According to r2SCAN+rVV10, a free-standing HfO2 slab (parent phase: non-polar orthorhombic Pbcn, orientation: (111), cation layers: 5) (O exchanged for NH on both surfaces at 2 per 48 Å² each, indexed to lattice parameters 4.9, 5.7 and 5.2 Å) (remark: not checked against measurements; it may have no barrier to the lower form; sensitive to the arrangement of H; only metastable) has a magnitude of the difference between its faces' vacuum levels of 0.34 eV and a change in ionisation energy from the bare film (from the bulk band edge, mean of both faces) of -0.94 eV.
At the r2SCAN+rVV10 level, a free-standing (010) film of 6 cation layers cut from monoclinic (P21/c) ZrO2 (with 1 NH3 taken up on each face per 27 Å² cell) (remark: not checked against measurements; sensitive to the arrangement of H) shows a magnitude of the difference between its faces' vacuum levels of 0.00 eV and a change in ionisation energy from the bare film (from the bulk band edge, mean of both faces) of -1.41 eV.
According to r2SCAN on r2SCAN+rVV10 geometries, a free-standing (-111) film of 5 cation layers cut from monoclinic (P21/c) Hf0.5Zr0.5O2 (Hf and Zr in alternate planes, with 1 NH3 taken up on each face per 44 Å² cell) (remark: not checked against measurements; sensitive to the arrangement of H) has a magnitude of the difference between its faces' vacuum levels of 0.01 eV.